r2SCAN-D4//ωB97X-D3(BJ) run on the gas-phase dissociative ionization e⁻ + FeO(OH)2 → Fe(OH)2⁺ + O + 2 e⁻ (remark: not checked against measurements; the double hybrid and the other functionals disagree) finished: thermochemical threshold at 0 K = 12.51 eV
RPBE//rev-vdW-DF2 run on the reaction NH* + O* → OH* + N* on Ni-terminated δ-Ni2Si(100) (axes b < a < c) finished: E_TS − E_IS, with the reactants adsorbed separately as the initial state = 0.85 eV
r2SCAN+rVV10 run on pseudomorphic rhodium on a single layer of MoS2, 1 monolayer finished: work function Φ = 5.16 eV, d_min between first-ML atoms and substrate S = 2.24 Å, average Bader charge of the first-layer atoms = 0.09 e, absolute Hirshfeld spin moment per atom of the top layer = 0.36 μB, d-band center (ε_d) of the topmost layer relative to E_F = -1.95 eV
r²SCAN run on zinc-blende AlAs in #216, substitutional O impurity at the As site (O_As), in its lowest form at each charge (remark: not checked against measurements) finished: defect relaxation volume for q = 0 = -21.7 Å³, strain derivative of the formation energy in charge state 0 under tensile biaxial strain in the (001) plane = 108 meV/%, minimum ∂E_form/∂ε over orientations, uniaxial tension along [110] with lateral relaxation, charge state 0 = 8 meV/%, strain derivative of the defect formation energy for uniaxial stress along [110] (tensile strain positive), charge state 0, maximum over defect orientations = 98 meV/%
CCSD(T) with measured sublimation enthalpies run on the reaction MoH2(EtCp)2(g) + 4 CH3CH(CH3)OH(g) → Mo(s) + 4 CH3C(CH3)O(g) + 7 C2H4(g) finished: heat of reaction at 298 K (ΔH) = 4.59 eV
HSE06 run on 3R-MoS2 in #160, F at an interstitial site (F_i) (remark: a lower state may be missing; this method missed its lab check) finished: upper limit of the stable charge-state range = 1 e, q_min (lowest stable charge state) = -1 e
scalar-relativistic MP2 run on two-atom system of uncharged Ne and Mg in free space, lowest electronic state found, head-on collision, by centre-of-mass energy (remark: not checked against measurements) finished: minimum approach distance at an energy of 1000 eV = 0.3267 Å, minimum approach distance at an energy of 3000 eV = 0.1946 Å
r2SCAN+rVV10 run on polar orthorhombic Hf0.5Zr0.5O2 whose cation sites are 3.12% La and 3.12% Gd, with 1.56% of the O sites vacant to compensate, stress-free, one quasi-random Hf15Zr15LaGdO63 cell finished: Z*(La), mean = 4.24 e, Z*(Hf), mean = 5.23 e, Z*(Zr), mean = 5.30 e, Z*(Gd), mean = 4.06 e, Z*(O), mean = -2.64 e
r2SCAN on r2SCAN+rVV10 geometries run on HfO2(-111) (monoclinic, clean surface), B atom (in B2H6; bonded to 3 H, and to O of the surface) of reacted B2H6 (rearranged), coverage 0.76 per nm² (remark: other products may be lower) finished: atoms-in-molecules (AIM) charge on B in the ground state = 1.97 e, final-state Bader charge of B, including the core-hole charge = 0.69 e, screening electrons gained by the adsorbate with the core hole (Bader count, which overstates charge transfer) = 0.52
r2SCAN+rVV10 run on amorphous SiO2 of ordinary density, built by bond switching, reaction Si-O + HF → Si-F + H-O of one molecule with one Si-O bond, at one 1.63 Å bond picked as typical, with the attacked Si bonded to 4 O, and the leaving O to 2 Si at an angle of 130° to the bond (remark: this method missed its lab check on reaction energies; the glass is a bond-switching model) finished: free energy change of the reaction at 25 °C with every gaseous species at 1 bar = 0.38 eV, free energy change of the reaction at 400 °C with every gaseous species at 1 bar = 0.95 eV, free energy change of the reaction at 900 °C with every gaseous species at 1 bar = 1.69 eV
optB88-vdW//r2SCAN+rVV10 run on clean W(110), reaction Hf(NMe2)4 → C8H23HfN4* + H* (by C-H scission; Hf(NMe2)4 = tetrakis(dimethylamido)hafnium) at a full inhibitor layer of bis(dimethylamino)dimethylsilane (bound by SiMe2(NMe2)2 → SiC4H12N* + C2H6N*; 1.3 per nm²), 1.48 nm² cell (remark: not checked against measurements; the inhibitors move aside, over an unknown barrier) finished: reaction energy from the separated reactants to the adsorbed products = 0.35 eV
ωB97X-D3(BJ) run on the gas-phase protolysis RhCl(CO)2 + (CH3)3CNH2 → Rh((CH3)3CNH)(CO)2 + HCl finished: Rh–Cl bond distance (reacting bond, first reactant) = 2.24 Å, Mayer bond order in reactant 1 of the Rh–Cl bond involved in the reaction = 0.84, q_Hirshfeld(Rh) in the first reactant = 0.27 e, second reactant's reacting H–N bond length = 1.02 Å, H–N Mayer bond order in the second reactant (reacting bond) = 0.99